{"formula": "hydroxylated monoclinic ZrO2(-111) surface (4.5 bridging OH/nm²)", "case": "Si atom (bonded to 3 H and Si, and to 2 O of the surface) of intact adsorbed Si2H6, θ = 0.75 nm⁻²", "xc": "r2SCAN+rVV10", "remark": "a bond of the surface opens", "minimum bond distance r_min(Si–H) [Å]": 1.51, "largest bond length d(Si–H) [Å]": 1.67, "Si–Si bond length [Å]": 2.38, "shortest adsorbate–surface Si–O distance [Å]": 1.85, "maximum bond length r_max(Si–O_surf) [Å]": 1.88, "vertical distance above the highest heavy atom of the adsorbate-free surface [Å]": 0.9}